First-principles data

| formula | space group | method | result |
|---|---|---|---|
| B1 Na1 O3 Ra1 | C2/m | r²SCAN | hole effective mass at 6° from [10−1] 4.7 m_e; effective hole mass parallel to b 9.2 m_e; m* of holes at 24° from the normal to (001) 23 m_e |
| C10H28Cl2N2O2S2 | P-1 | r²SCAN+rVV10 | hole effective mass at 9° from the b axis 2.0 m_e; hole effective mass at 13° from the normal to the bc plane 14 m_e; m* of holes at 3° from the normal to (001) 38 m_e |
| Cl4 Fr1 | P1 | r²SCAN+rVV10 | hole effective mass along [110] 0.40 m_e |
| CsAgO | I4/mmm | r²SCAN+rVV10 | m_h (∥ ab) 11 m_e; c-axis hole effective mass 1.1 m_e |
| C4H12N2O8SeU | C2/m | r²SCAN+rVV10 | effective hole mass parallel to b 5.9 m_e; c-axis hole effective mass 8.8 m_e |
| Al1 Ca2 F9 Pb1 | P-1 | r²SCAN+rVV10 | hole effective mass at 2° from [110] 2.0 m_e; hole effective mass at 2° from [1−10] 19 m_e |
| H1 I1 Pt1 | Ama2 | r²SCAN+rVV10 | effective mass of holes in the a direction 0.51 m_e; effective hole mass parallel to b 0.64 m_e; c-axis hole effective mass 2.9 m_e |
| RhPBr2 | P3m1 | r²SCAN+rVV10 | m_h (∥ ab) 1.4 m_e; c-axis hole effective mass 2.5 m_e |
| Pa1 Te4 Tl3 | Cmmm | r²SCAN+rVV10 | c-axis hole effective mass 0.28 m_e; effective mass of holes in the a direction 0.50 m_e; effective hole mass parallel to b 3.5 m_e |
| At1 O6 Pt1 Rb1 | P312 | r²SCAN | m_h (∥ ab) 3.4 m_e; c-axis hole effective mass 19 m_e |
| As2SeS2 | P21/c | r²SCAN+rVV10 | hole effective mass at 4° from the c axis 0.49 m_e; effective hole mass parallel to b 1.1 m_e; hole effective mass at 4° from the normal to the bc plane 1.4 m_e |
| K1 Pb1 Sb1 | P6_3mc | r²SCAN+rVV10 | m_h (∥ ab) 0.43 m_e; c-axis hole effective mass 0.26 m_e |
| Cd1 Fr1 Nd1 Se3 | Cmcm | r²SCAN+rVV10 | effective mass of holes in the a direction 0.44 m_e; c-axis hole effective mass 2.4 m_e; effective hole mass parallel to b 2.9 m_e |
| Cm5Tc2O12 | C2/m | r²SCAN | hole effective mass at 8° from the c axis 4.1 m_e; effective hole mass parallel to b 6.3 m_e; hole effective mass at 8° from the normal to the bc plane 14 m_e |
| O15 Sr1 V10 | Cmce | r²SCAN+U | c-axis hole effective mass 21 m_e |
| CsMgAsO4 | R-3 | r²SCAN | m_h (∥ ab) 8.4 m_e; c-axis hole effective mass 19 m_e |